Simulation summary

PBE predicts that V5MoSi2 in P4_2/mcm has an atomic volume of 13.3 Å^3/atom.
r²SCAN+rVV10 predicts that Th2(CN2)N2 in C2/m has an atomic volume of 19.3 Å^3/atom.